DFT results

When the Y–Y complex (Y_Sn–Y_Sn) in tetragonal tin monoxide (charge 0) is calculated with DFT (r2SCAN), the Bader partial charge q on one tin atom lying 5.2 Å from the defect center is 0.94 e.